Simulation summary

Formula, Space group, Case, Method, Result
AgY5Zn2, "Fmmm, orthorhombic", "La on the Y site (15-fold site), sublattice concentration 1/20", HSE12, mean density of states in a window of roughly ±0.4 eV centred on EF 0.741 states/eV per atom
Ga8Ru3Y3, "C2/m, monoclinic", "neutral antisite Ga on the Ru sublattice (6-fold site), 28-atom simulation cell", r²SCAN, mean density of states in a window of roughly ±0.4 eV centred on EF 0.464 states/eV per atom
ruthenium trioxide (RuO3), "P6322, hexagonal", "Cl on the O site, sublattice concentration 1/18", r2SCAN+rVV10, mean density of states in a window of roughly ±0.4 eV centred on EF 0.489 states/eV per atom
Al8Ge, "I4/mmm, tetragonal", "Ga on the Al site (next to 11 Al and 1 Ge), sublattice concentration 1/24", SCAN, mean density of states in a window of roughly ±0.4 eV centred on EF 0.415 states/eV per atom
Ba3BiO9Sc2, "P-3m1, trigonal", "neutral Ba monovacancy (site 2 of 2), 30-atom simulation cell", GGA-PBEsol, mean density of states in a window of roughly ±0.4 eV centred on EF 0.792 states/eV per atom
Ag6Al4Y, "P-6m2, hexagonal", "Au on the Ag site (11-fold site), sublattice concentration 1/18", mBEEF, mean density of states in a window of roughly ±0.4 eV centred on EF 0.325 states/eV per atom
Hf4Cr3C2N5, R3m, "Zr substituting for Hf (site 3 of 4), 25% Zr", r²SCAN, mean density of states in a window of roughly ±0.4 eV centred on EF 0.324 states/eV per atom; spin polarisation in the vicinity of the Fermi level 13.46 %; total magnetic moment per cell 6.487 Bohr magnetons; maximum atom-resolved spin moment 2.431 Bohr magnetons
Y2NiGe2, C2/m, -, GGA-PBEsol, mean density of states in a window of roughly ±0.4 eV centred on EF 0.653 states/eV per atom
Al7Co3Cu4, "P4/mmm, tetragonal", "Zn on the Al site (site 1 of 4), 14.3% Zn substitution", PBEsol+SOC, mean density of states in a window of roughly ±0.4 eV centred on EF 0.373 states/eV per atom; total magnetic moment per cell 0.455 Bohr magnetons; maximum atom-resolved spin moment 0.478 Bohr magnetons; highest atom-resolved orbital moment mL in absolute value 0.021 Bohr magnetons
Ti4Ni3, R-3, "Hf substituting for Ti (site 1 of 3), 1 in 16", HSE12, mean density of states in a window of roughly ±0.4 eV centred on EF 0.605 states/eV per atom
AgIn2Ni3, "P-6m2, hexagonal", "Si on the In site (6-fold site), sublattice concentration 1/12", HSE06, mean density of states in a window of roughly ±0.4 eV centred on EF 0.404 states/eV per atom
AgAu3La2Sn4, "P-4m2, tetragonal", "neutral antisite Ag on the Sn sublattice (site 2 of 3), 30-atom simulation cell", HISS, mean density of states in a window of roughly ±0.4 eV centred on EF 0.286 states/eV per atom